First-principles data

SCAN0 run on ordered Ba₁.₅Sr₁.₅TaN₃ [Pm] (remark: doubtful: it includes the strain energy of another functional's geometry) finished: mixing energy relative to Sr₃TaN₃ and Ba₃TaN₃ in the Cmcm structure = 19.24 meV per atom